Computed values

crystal  symmetry  functional  absorption of a small sphere in water (400 to 700 nm) [μm²/μm³]  absorption of a small sphere in water (700 to 1350 nm) [μm²/μm³]
tetragonal Bi2Au2Ba  I4/mmm, #139  r²SCAN+rVV10  20  5.2
tetragonal RhMoNb14  P4/mmm, #123  r2SCAN  12  3.5
orthorhombic Pt4Pd3Hf  Immm, #71  r2SCAN  14  3.6
NbFeNi2  I4/mmm  r2SCAN  8.7  3.9
monoclinic Al4Ag2Sc3  C2/m, #12  r2SCAN  20  6.0
SrMg3Ir  Pm-3m  r2SCAN  16  15
monoclinic AlZn6Pd2  C2/m, #12  r2SCAN  14  3.9
orthorhombic CoHf2  Pnma, #62  r2SCAN  10  4.2
orthorhombic Ni2SrSi  Pmmn, #59  r2SCAN  23  4.2
tetragonal CrTa4  I4/m, #87  r2SCAN  12  5.0
tetragonal Mn3Cr2Ti  P4/mmm, #123  r2SCAN  14  7.7
tetragonal Nb8LiO10  I4_1/amd, #141  r2SCAN  8.5  8.8